DFT results

hexagonal O9 Si4 Sr1 (No. 188), at the lattice parameters of BaSi4O9; SevenNet-l3i5 (machine-learned potential); single-crystal elastic constant C44 57.62 GPa; ν_VRH 0.262; polycrystalline longitudinal elastic wave velocity v_l 8.003 km s⁻¹; speed of sound (shear waves, polycrystal) 4.547 km s⁻¹; Debye temperature (elastic) 645.3 K